Calculated properties

BaGa2GeS6 (P1, No. 1); r2SCAN meta-GGA (remark: signs depend on the cell's orientation); piezoelectric strain coefficient d31: -1.2 pC/N; piezoelectric strain coefficient d32: -1.3 pC/N; piezoelectric strain coefficient d33: 7.5 pC/N; piezoelectric strain coefficient d34: 13.4 pC/N; piezoelectric strain coefficient d35: -7.3 pC/N; piezoelectric strain coefficient d36: 8.8 pC/N
BaNiF5 (P2_12_12_1, No. 19); r2SCAN+U and HSE06 (remark: signs depend on the cell's orientation); piezoelectric strain coefficient d14: 3.3 pC/N; piezoelectric strain coefficient d25: 2.0 pC/N; piezoelectric strain coefficient d36: 1.8 pC/N
KF·2H2O (Pmc2_1, No. 26); r2SCAN+rVV10 and r2SCAN (remark: signs depend on the cell's orientation); piezoelectric strain coefficient d15: -12.7 pC/N; piezoelectric strain coefficient d24: -6.5 pC/N; piezoelectric strain coefficient d31: 0.8 pC/N; piezoelectric strain coefficient d32: -9.4 pC/N; piezoelectric strain coefficient d33: 9.7 pC/N
MgAl10O16 (R3m); r2SCAN meta-GGA (remark: signs depend on the cell's orientation); piezoelectric strain coefficient d15: 1.1 pC/N; piezoelectric strain coefficient d22: 0.6 pC/N; piezoelectric strain coefficient d31: 0.3 pC/N; piezoelectric strain coefficient d33: -0.6 pC/N
K3Na2LiTeO6 (Cc, No. 9); r2SCAN meta-GGA (remark: signs depend on the cell's orientation); piezoelectric strain coefficient d11: -2.8 pC/N; piezoelectric strain coefficient d12: -0.3 pC/N; piezoelectric strain coefficient d13: 1.1 pC/N; piezoelectric strain coefficient d15: 1.2 pC/N; piezoelectric strain coefficient d24: -4.5 pC/N; piezoelectric strain coefficient d26: -7.0 pC/N
Cu3NbSe3S (R3m, No. 160); r2SCAN meta-GGA (remark: signs depend on the cell's orientation); piezoelectric strain coefficient d15: 3.2 pC/N; piezoelectric strain coefficient d22: 1.9 pC/N; piezoelectric strain coefficient d31: 1.6 pC/N; piezoelectric strain coefficient d33: -3.8 pC/N
pharmacolite (CaHAsO4·2H2O); r2SCAN+rVV10 and r2SCAN (remark: signs depend on the cell's orientation); piezoelectric strain coefficient d31: 1.2 pC/N; piezoelectric strain coefficient d32: 1.2 pC/N; piezoelectric strain coefficient d33: -4.9 pC/N; piezoelectric strain coefficient d35: 5.4 pC/N
ZnIn2Te2Se2 (C2); r2SCAN+rVV10 and r2SCAN (remark: signs depend on the cell's orientation); piezoelectric strain coefficient d14: 1.0 pC/N; piezoelectric strain coefficient d16: 9.1 pC/N; piezoelectric strain coefficient d21: 2.4 pC/N; piezoelectric strain coefficient d22: 1.3 pC/N; piezoelectric strain coefficient d23: -4.4 pC/N; piezoelectric strain coefficient d25: 3.6 pC/N
Bi14O16(SeO4)5 (C2, No. 5); r2SCAN meta-GGA (remark: signs depend on the cell's orientation); piezoelectric strain coefficient d34: -6.5 pC/N; piezoelectric strain coefficient d36: -1.9 pC/N
Bi2ZnB2O7 (Pba2, No. 32); r2SCAN meta-GGA (remark: signs depend on the cell's orientation); piezoelectric strain coefficient d15: -0.4 pC/N; piezoelectric strain coefficient d24: 6.3 pC/N; piezoelectric strain coefficient d31: -1.9 pC/N; piezoelectric strain coefficient d32: 5.4 pC/N; piezoelectric strain coefficient d33: 0.4 pC/N
RhAsS (Pca21); r2SCAN meta-GGA (remark: signs depend on the cell's orientation); piezoelectric strain coefficient d15: -1.9 pC/N; piezoelectric strain coefficient d24: -0.4 pC/N; piezoelectric strain coefficient d31: -0.7 pC/N; piezoelectric strain coefficient d32: 0.3 pC/N; piezoelectric strain coefficient d33: 0.5 pC/N
K3SbO3 (P2_13, No. 198); r2SCAN meta-GGA (remark: signs depend on the cell's orientation); piezoelectric strain coefficient d14: 5.7 pC/N
Ag2CdSiSe4 (I-42m, No. 121); r2SCAN+rVV10 and r2SCAN (remark: signs depend on the cell's orientation); piezoelectric strain coefficient d14: -16.6 pC/N; piezoelectric strain coefficient d36: -10.3 pC/N
CuSc5S8 (F-43m); r2SCAN meta-GGA (remark: signs depend on the cell's orientation); piezoelectric strain coefficient d14: 2.1 pC/N
α-eucryptite (LiAlSiO4); r2SCAN meta-GGA (remark: signs depend on the cell's orientation); piezoelectric strain coefficient d11: 0.1 pC/N; piezoelectric strain coefficient d14: 0.1 pC/N; piezoelectric strain coefficient d15: -0.9 pC/N; piezoelectric strain coefficient d22: 0.3 pC/N; piezoelectric strain coefficient d31: -0.4 pC/N; piezoelectric strain coefficient d33: 0.8 pC/N
Be2Ge2AsP3 (C2); r2SCAN meta-GGA (remark: signs depend on the cell's orientation); piezoelectric strain coefficient d34: 1.3 pC/N; piezoelectric strain coefficient d36: 1.1 pC/N
Ru2SeS3 (P2_1, No. 4); r2SCAN meta-GGA (remark: signs depend on the cell's orientation); piezoelectric strain coefficient d14: 0.1 pC/N; piezoelectric strain coefficient d16: 0.5 pC/N; piezoelectric strain coefficient d21: 0.0 pC/N; piezoelectric strain coefficient d22: -0.3 pC/N; piezoelectric strain coefficient d23: 0.1 pC/N; piezoelectric strain coefficient d25: 0.2 pC/N
Ni2FeTaO6 (R3); r2SCAN+U and HSE06 (remark: signs depend on the cell's orientation); piezoelectric strain coefficient d11: 0.2 pC/N; piezoelectric strain coefficient d14: 3.6 pC/N; piezoelectric strain coefficient d15: 18.7 pC/N; piezoelectric strain coefficient d22: 3.9 pC/N; piezoelectric strain coefficient d31: 0.2 pC/N; piezoelectric strain coefficient d33: 2.3 pC/N
Th3Sb4 (I-43d, No. 220); r2SCAN+rVV10 and r2SCAN (remark: signs depend on the cell's orientation); piezoelectric strain coefficient d14: -6.8 pC/N
Sc2VO4(AsO4) (I-4m2, No. 119); r2SCAN meta-GGA (remark: signs depend on the cell's orientation); piezoelectric strain coefficient d15: -2.4 pC/N; piezoelectric strain coefficient d31: 1.6 pC/N
TlSrVO4 (P2_12_12_1, No. 19); r2SCAN meta-GGA (remark: signs depend on the cell's orientation); piezoelectric strain coefficient d14: 2.3 pC/N; piezoelectric strain coefficient d25: 0.7 pC/N; piezoelectric strain coefficient d36: 6.2 pC/N
Mn(IO3)2 (P21); r2SCAN and HSE06 (remark: signs depend on the cell's orientation); piezoelectric strain coefficient d34: 32.0 pC/N; piezoelectric strain coefficient d36: -2.6 pC/N
FeIn2AlO6 (R3); r2SCAN+U and HSE06 (remark: signs depend on the cell's orientation); piezoelectric strain coefficient d11: 0.6 pC/N; piezoelectric strain coefficient d14: -0.5 pC/N; piezoelectric strain coefficient d15: -6.4 pC/N; piezoelectric strain coefficient d22: -0.9 pC/N; piezoelectric strain coefficient d31: 0.5 pC/N; piezoelectric strain coefficient d33: -9.0 pC/N
InPSeS3 (P1, No. 1); r2SCAN+rVV10 and r2SCAN (remark: signs depend on the cell's orientation); piezoelectric strain coefficient d31: -7.1 pC/N; piezoelectric strain coefficient d32: 5.0 pC/N; piezoelectric strain coefficient d33: 3.1 pC/N; piezoelectric strain coefficient d34: 4.0 pC/N; piezoelectric strain coefficient d35: 0.5 pC/N; piezoelectric strain coefficient d36: -15.3 pC/N
V3Mo(PO4)6 (P1, No. 1); r2SCAN+U and HSE06 (remark: signs depend on the cell's orientation); piezoelectric strain coefficient d11: -0.3 pC/N; piezoelectric strain coefficient d12: -0.7 pC/N; piezoelectric strain coefficient d13: 0.6 pC/N; piezoelectric strain coefficient d14: -2.0 pC/N; piezoelectric strain coefficient d15: 2.0 pC/N; piezoelectric strain coefficient d16: 2.1 pC/N
CuBeGaSe3 (Cm); r2SCAN meta-GGA (remark: signs depend on the cell's orientation); piezoelectric strain coefficient d11: 0.5 pC/N; piezoelectric strain coefficient d12: -0.5 pC/N; piezoelectric strain coefficient d13: -0.4 pC/N; piezoelectric strain coefficient d15: 0.1 pC/N; piezoelectric strain coefficient d24: 3.4 pC/N; piezoelectric strain coefficient d26: -1.6 pC/N
LiTlHPO3 (C2); r2SCAN+rVV10 and r2SCAN (remark: signs depend on the cell's orientation); piezoelectric strain coefficient d14: 8.8 pC/N; piezoelectric strain coefficient d16: -7.9 pC/N; piezoelectric strain coefficient d21: 4.2 pC/N; piezoelectric strain coefficient d22: -3.8 pC/N; piezoelectric strain coefficient d23: -1.0 pC/N; piezoelectric strain coefficient d25: 3.6 pC/N
ZnInGaSe2S2 (P1, No. 1); r2SCAN meta-GGA (remark: signs depend on the cell's orientation); piezoelectric strain coefficient d21: -0.3 pC/N; piezoelectric strain coefficient d22: 0.4 pC/N; piezoelectric strain coefficient d23: 0.2 pC/N; piezoelectric strain coefficient d24: 2.1 pC/N; piezoelectric strain coefficient d25: 4.2 pC/N; piezoelectric strain coefficient d26: -0.2 pC/N
MnInAlSe4 (I-4); r2SCAN+rVV10 and HSE06 (remark: signs depend on the cell's orientation); piezoelectric strain coefficient d14: 6.0 pC/N; piezoelectric strain coefficient d15: 1.1 pC/N; piezoelectric strain coefficient d31: 1.0 pC/N; piezoelectric strain coefficient d36: 9.1 pC/N
AgAlP2S6 (C2); r2SCAN+rVV10 and r2SCAN (remark: signs depend on the cell's orientation); piezoelectric strain coefficient d34: 2.2 pC/N; piezoelectric strain coefficient d36: -0.1 pC/N
Ga2SbP (P-4m2, No. 115); r2SCAN+rVV10 and r2SCAN (remark: signs depend on the cell's orientation); piezoelectric strain coefficient d15: -4.9 pC/N; piezoelectric strain coefficient d31: -2.0 pC/N
Bi2TeS2 (R3m, No. 160); r2SCAN+rVV10 and r2SCAN (remark: signs depend on the cell's orientation); piezoelectric strain coefficient d15: -36.7 pC/N; piezoelectric strain coefficient d22: 11.0 pC/N; piezoelectric strain coefficient d31: 0.6 pC/N; piezoelectric strain coefficient d33: -17.4 pC/N